First-principles data

SrTiO3 (Amm2), -0.8% uniaxial strain along [100]
functional: DFT-PBEsol
static dielectric constant: 173.2
lab value: unstrained SrTiO3 (cubic, Pm-3m): static permittivity 310

NbZrO<sub>4</sub> (P4/mmm, #123), +1.2% uniaxial strain along [110]
functional: DFT-PBEsol
density of states within about 0.2 eV of the Fermi level: 0.718 states/eV per atom
energy relative to the unstrained cell: 1.936 meV/atom
uniaxial stress, positive in tension: 5.040 GPa

Fe<sub>4</sub>S<sub>3</sub>Te (P4mm, #99)
functional: PBE+D3(BJ)
net magnetic moment: 0.04 μB/atom

TiCo2Be (Fm-3m)
functional: DFT (LDA)
remark: doubtful
density of states within about 0.2 eV of the Fermi level: 0.176 states/eV per atom